First-principles data

According to HSE, the Ge_Si-H_i complex in 4H-carborundum (polytype 4H, quasicubic (k) Si lattice site, defect charge 0, total spin 1/2, point group ≈ Cs) (remark: this charge is never the stable one) has a net spin on all the C atoms of 0.35 electrons, a net spin on all the Ge atoms of 0.00 electrons, a net spin on all the H atoms of 0.49 electrons and a net spin on all the Si atoms of 0.16 electrons.